CdGaSbTe in R3m, #160
functional: r2SCAN+rVV10
hole mass (in the ab plane): 0.25 m_e
hole mass (along c): 1.0 m_e

Cu3RhF8 in C222, #21
functional: r²SCAN
net moment: 0.17 μB/atom

CsK2TlBr6 in R3, #146
functional: r2SCAN+rVV10
energy of formation: -1.41 eV/atom

ordered GeTe0.25Se0.75 in Pmn2_1, #31
functional: HSE
calculated band gap: 0.88 eV

Ba2Ag3GaGe4 in P-4m2, #115
functional: r²SCAN
mean interband ε2 from 800 to 2500 nm: 26

KSmS2 in R-3m, #166
functional: r2SCAN+rVV10
electron density of states mass: 1.4 m_e
effective density of conduction states at 300 K: 4.1e+19 per cm³
distance to the next conduction band: 2.54 eV
hole mass: 0.88 m_e
hole density of states mass: 1.7 m_e
effective density of valence states at 300 K: 5.5e+19 per cm³

Rb2B2P2O9 in P-1, #2
functional: r²SCAN
field gradient Vzz (Rb): 4.96 ×10²¹ V/m²
field gradient's asymmetry (Rb): 0.27
quadrupole coupling size (Rb): 16.0 MHz
highest NQR line (Rb): 8.10 MHz
field gradient Vzz (B): -0.66 ×10²¹ V/m²
field gradient's asymmetry (B): 0.19

AcCoAsO6 in C2
functional: r2SCAN+U
electrons per atom (filled shells, As 4s): 0.7
band centre from the valence band top (filled shells, As 4s): -8.85 eV
electrons per atom (filled shells, As 4p): 1.1
band centre from the valence band top (filled shells, As 4p): -5.20 eV
electrons per atom (filled shells, O 2p): 4.8
band centre from the valence band top (filled shells, O 2p): -2.55 eV

C16H28N10NiO10 in P-1, #2
functional: r2SCAN+rVV10
energy of formation: -0.41 eV/atom

Ti2PdZn3 in Cmmm, #65
functional: r²SCAN
electrons per atom (filled shells, Ti 3d): 3.2
band centre from the Fermi level (filled shells, Ti 3d): -1.64 eV
electrons per atom (filled shells, Pd 4d): 9.5
band centre from the Fermi level (filled shells, Pd 4d): -3.47 eV
electrons per atom (filled shells, Zn 3d): 9.9
band centre from the Fermi level (filled shells, Zn 3d): -7.44 eV

Rb3Ag2CrBr9 in P-3m1, #164
functional: HSE
calculated gap of one spin: 1.60 eV

MoCrB in Pnma, #62
functional: r²SCAN
remark: metallic, and in good metals electrons carry most of the heat
bulk over shear modulus: 1.71
longitudinal sound speed: 8.20 km/s
transverse sound speed: 4.71 km/s
mean sound speed: 5.23 km/s
Debye temperature: 707 K
minimum lattice thermal conductivity: 2.0 W/(m K)

AgHBr3 in P-1
functional: r2SCAN+rVV10
volume: 24.4 Å³/atom

Sc4N in C2/c, #15
functional: r²SCAN
elastic constant (C46): -2.2 GPa

ScMn4Ge6 in I-42m, #121
functional: r²SCAN
mean Bader charge (Sc): 1.59 e
mean Bader charge (Mn): 0.14 e
mean Bader charge (Ge): -0.36 e

Rb2Sc2TiS6 in C2/m, #12
functional: r2SCAN+rVV10
field gradient Vzz (Rb): -7.77 ×10²¹ V/m²
field gradient's asymmetry (Rb): 0.10
quadrupole coupling size (Rb): 25.1 MHz
highest NQR line (Rb): 12.6 MHz
field gradient Vzz (Sc): 0.161 ×10²¹ V/m²
field gradient's asymmetry (Sc): 0.55